DFT results

tetragonal MgLa2Y (P4mm, no. 99) (+0.8% biaxial strain in the (001) plane) was studied in LDA, where its volume equals 29 Å³ per atom.
Within r2SCANh, rhombohedral ordered Mg0.5Cd0.5S (R3m, no. 160) (remark: doubtful: it includes the strain energy of another functional's geometry) is found to have an energy relative to the P-4m2 structure of 3.30 meV/atom.
Mg2BeTe3 (Cc) was studied in HSE06, where its volume equals 29 Å³ per atom.
When Ir (Fm-3m) is measured, the band gap is 0 eV (fcc, a metal, no gap). face-centered cubic iridium was studied in WC, where its calculated band gap equals 0.0 eV.
Within PBEsol, monoclinic V2Cu (P2_1/m, no. 11) (remark: without LO-TO splitting) is found to have a highest zone-center phonon of 276 cm⁻¹.
WAlO4 (Cmmm) (-4.5% uniaxial strain along [001]) was studied in PBEsol, where its lowest optical phonon at the zone centre (negative if imaginary) equals 139.4 cm⁻¹.
tetragonal Ba2Zn2OSe2F2 (I4/mmm, no. 139) was studied in r2SCAN, where its electron effective mass equals 0.35 electron masses.
When BaSnO3 (cubic perovskite, Pm-3m) is measured, the highest zone-centre phonon is 723 cm⁻¹ (single crystal, LO3 mode, flux-grown, far-IR spectroscopy). Within r2SCAN, rhombohedral BaSnO3 (barium tin oxide) (R-3c, no. 167) (on the lattice of PbSnO3) (remark: doubtful: this method may have relaxed the cell to another structure than the given one; without LO-TO splitting) is found to have a highest zone-center phonon of 682 cm⁻¹.
Within HSE06, tetragonal Y2SbSe (P4/mmm, no. 123) is found to have a formation energy of -1.7 eV per atom.
orthorhombic CrMo2Co6Zn3 (Cmmm, no. 65) was studied in SevenNet-l3i5 (machine-learned potential), where its volume equals 12 Å³ per atom.
Within PBEsol, RbScGeCl6 (P312) is found to have an elastic constant C33 of 14.64 GPa, an elastic constant C44 of 6.53 GPa, a Poisson's ratio (Hill average) of 0.347, a longitudinal speed of sound in a polycrystal of 3.044 km/s, a transverse speed of sound in a polycrystal of 1.474 km/s and an elastic Debye temperature of 157.3 K.
Within r2SCAN, rhombohedral KBrCl2 (R-3m, no. 166) (+4.5% shear strain between [1-100] and [0001]) (remark: without LO-TO splitting) is found to have a highest zone-center phonon of 271 cm⁻¹.